DFT results

- Ba2BiAlO6 (space group Fm-3m, no. 225): HSE calculated band gap 1.2 eV
- InBr2 (space group Pnna): HSE calculated band gap 2.8 eV